First-principles data

formula & space group & theory & elastic constant C44 [GPa] & Poisson's ratio (Hill average) & Vickers hardness (empirical estimate) [GPa] & longitudinal speed of sound in a polycrystal [km/s] & transverse speed of sound in a polycrystal [km/s] & elastic Debye temperature [K] \\
\hline
GaAl3P3As & P3m1 & GFN1-xTB (tight binding) & 28.34 & 0.281 & 5.328 & 6.165 & 3.402 & 404.7 \\